Formula  Space group  System  Functional  Remark  Result
KHBr₂  No. 140  -  SevenNet-0 (machine-learned potential)  -  bulk modulus B 8 GPa
Sc4Se3Te3  Cm  -  r2SCAN+D3(BJ)  -  V/N 26.6 Å³/atom
Rb₂ZnCl₄  No. 139  -  DFT-LDA  without LO-TO splitting  highest-frequency Γ mode without LO–TO splitting 249 cm^-1
HfZrAg₂Cu₂Al₂  No. 115  on the lattice of HfZrPd2Cu2Al2  WC  -  density of electronic states g(E) within roughly 0.2 eV on either side of the Fermi level 0.331 states/eV per atom
ScAgZnAl  No. 216  +1% biaxial strain in the (001) plane  DFT (r2SCAN)  without LO-TO splitting  highest-frequency Γ mode without LO–TO splitting 248 cm^-1
CdAt₂  No. 166  at 2 GPa  rVV10  -  V/N 36.7 Å³/atom
VCu3  P4/mmm  -  r2SCAN+SOC  -  density of electronic states g(E) within roughly 0.4 eV on either side of the Fermi level 0.668 states/eV per atom
Na₂Au₂Ba₂Te₃Se  No. 1  -  DFT-LDA  doubtful: it includes the strain energy of another functional's geometry  formation energy from the elements -0.99 eV per atom
C54 TiSi₂  No. 70  -  PBEsol+DMFT  -  highest long-lived on-site d-electron moment in the paramagnetic (PM) phase 0.075 μ_B; maximum instantaneous local moment of a d shell 1.639 μ_B; quasiparticle mass enhancement 1.093
AuNbF6  Fm-3m  -  SevenNet-l3i5+D3(BJ) (machine-learned potential)  -  V/N 21.3 Å³/atom
KGaAsH  No. 156  -  DFT (r2SCAN)  -  CBM effective mass 0.10 mₑ
Mg₃Sc₂Os  No. 123  -  DFT (r2SCAN)  -  formation energy from the elements -0.27 eV per atom